Computed values

Task: estimate the HSE06 on r2SCAN geometries result for a Zn atom (bonded to 3 O; to 4 O without the defect; 1.62 Å from the defect) at an O vacancy (charge 0; the missing O was bonded to 1 Ga and 2 Zn; nearest metals Ga at 1.4 Å, Zn at 1.6 Å, Zn at 2.4 Å, Zn at 3.2 Å and In at 3.5 Å) in low-density a-InGaZnO4 (ρ = 5.24 g/cm³) (remark: such values missed their lab check; a learned potential made the glass).
Answer: ⁶⁷Zn quadrupole coupling C_Q (eQV_zz/h) -13.6 MHz

Task: estimate the LAK on r2SCAN geometries result for a Zn atom (bonded to 3 O and 1 H; to 5 O without the defect; 1.78 Å from the defect) at an O vacancy holding two H (charge 0; as two H on metals; the missing O was bonded to 2 Ga and 1 Zn; nearest metals Ga at 1.8 Å, Zn at 2.0 Å, Zn at 2.5 Å, Zn at 2.6 Å and Zn at 3.5 Å) in amorphous GaZnO_x (Ga/Zn = 1/2) (remark: such values missed their lab check; a learned potential made the glass; includes a lasting rearrangement of the glass).
Answer: ⁶⁷Zn quadrupole coupling C_Q (eQV_zz/h) 22.7 MHz